- Ni2Al5 [C2/m], (110) surface, 10.6 Å film: r²SCAN+rVV10 electronic density of states near the Fermi level (within about 0.2 eV) 0.421 states/eV per atom
- ZnSb₂O₄ [P4₂/mbc, #135], Mn(Zn), 1 in 4: PBE0 (remark: doubtful) computed largest spacing between adjacent energy levels near the Fermi level 3.164 eV
- ordered AlP₀.₂₅As₀.₇₅ [Pmm2, #25], neutral Vac(P), 32-atom cell, from the pure elements: DFT (LDA) (remark: doubtful: it includes the strain energy of another functional's geometry) formation energy E_f 4.41 eV
- In₂Ga₃AlSb₃As₃ [Cm, #8]: DFT-r2SCAN mean atomic volume 27.6 Å3/atom
- ordered Al₀.₂Ga₀.₈As₀.₂Sb₀.₈ [Cm, #8]: LAK enthalpy of mixing ΔH_mix from the Cm end members Ga₅AsSb₄ and Al₅AsSb₄ 6.819 meV/atom
- ordered PbS₀.₅Se₀.₅, free-standing 2D crystal: rSCAN (remark: doubtful) IP 4.43 eV
- PdSeS [P2₁/c, #14]: PW91 (remark: doubtful: it includes the strain energy of another functional's geometry) ΔEf -0.20 eV/atom
- ordered Si₀.₅Sn₀.₅ [P3m1, #156], P(Si) (next to 1 Si and 3 Sn), 1 in 12: DFT-PBEsol lattice parameter a 4.220 Å, c 10.40 Å, average of the 4 shortest interatomic distances from the doping site 2.537 Å, ΔV_atom/V_atom -0.113 %
- Na2CuInP2 [P-4m2], (001) surface, 14.2 Å film: DFT-HSE06 computed minimum direct band gap 0.805 eV
- ordered Sn₀.₅Si₀.₅O₂(010) [Cmmm, #65], 9.7 Å film: DFT-PBEsol mean distance to the closest neighbouring atom 1.846 Å, z_max − z_min of the slab's atomic positions 8.758 Å, minimum distance between any two atoms 1.721 Å
- CsCl-type RuAl, Cd(Al), 1 in 16: SevenNet-l3i5 (machine-learned potential) ΔE_sub 3.14 eV
- PtNiGe₂(010) [P2₁/m, #11], 7.2 Å film: DFT-PBE (remark: doubtful: it includes the strain energy of another functional's geometry) surface energy per unit area 1.27 J/m2
- YTaCl8 [P2]: PBE+D3(BJ) (remark: doubtful) electron band mass 2.58 m_0
- Ta₂NbGe₄Si₂, (001)-oriented slab, about 13 Å thick (on the ordered crystal's own axes), with C for the outermost Ge: DFT-PBEsol electronic density of states near the Fermi level (within about 0.2 eV) 0.420 states/eV per atom
- ordered In₀.₅Ga₀.₅N [Cm, #8]: PET-OMAD-S (machine-learned potential) mean atomic volume 13.3 Å3/atom
- TiNbRu2 [P4/mmm]: DFT-PBEsol lattice parameter a 3.056 Å, c 6.309 Å, ρ 9.661 g/cm^3, mean distance to the closest neighbouring atom 2.651 Å, minimum distance between any two atoms 2.625 Å